Calculated properties

the gas-phase dissociation HfCp2(OMe)⁻ → HfCp(OMe)⁻ + Cp was studied in ωB97M-V//ωB97X-D3(BJ) (remark: not checked against measurements; more diffuse functions might bind the anion more; the ion is at best metastable), where its energy change on dissociation at 0 K equals 4.07 eV.
gas-phase bond cleavage of the RuCl cation yielding Ru + Cl⁺ was studied in ωB97M-V//ωB97X-D3(BJ) (remark: not checked against measurements; unsure, as CCSD(T) disagrees; includes a large, rough spin-orbit shift; an atom's spin-orbit lowering may be too small), where its energy change on dissociation at 0 K equals 8.63 eV.
Within ωB97M-V//ωB97X-D3(BJ), the gas-phase dissociation TiCp2Me⁺ → TiCp2⁺ + CH3 (remark: not checked against measurements) is found to have an energy change on dissociation at 0 K of 1.54 eV.
H⁺ elimination from SnH₂I₂⁺ in vacuum to yield SnHI₂ was studied in ωB97M-V//ωB97X-D3(BJ) (remark: not checked against measurements), where its energy change on dissociation at 0 K equals 7.25 eV.
the gas-phase dissociation PMe2(iPr)⁺ → PMe(iPr) + CH3⁺ was studied in ωB97M-V//ωB97X-D3(BJ) (remark: not checked against measurements), where its energy change on dissociation at 0 K equals 5.28 eV.
Within ωB97M-V//ωB97X-D3(BJ), the gas-phase dissociation HfCl(NH2)3⁺ → HfCl(NH2)2⁺ + NH2 (remark: not checked against measurements) is found to have an energy change on dissociation at 0 K of 2.27 eV.
Within ωB97M-V//ωB97X-D3(BJ), the gas-phase dissociation TiCp(OMe)2⁻ → Ti(OMe)2⁻ + Cp (remark: not checked against measurements; a ground state's spin is unsure; more diffuse functions might bind the anion more; the ion is at best metastable) is found to have an energy change on dissociation at 0 K of 3.41 eV.
Within ωB97M-V//ωB97X-D3(BJ), the gas-phase dissociation SiFClBr2⁺ → SiFBr2 + Cl⁺ (remark: not checked against measurements) is found to have an energy change on dissociation at 0 K of 7.07 eV.